{"compound": "IrNa₂Rb₃O₆", "space_group": "#12", "method": "HSE", "max abs(m) in Ir atomic spheres [μB]": 0.81, "max abs(m) in O atomic spheres [μB]": 0.25}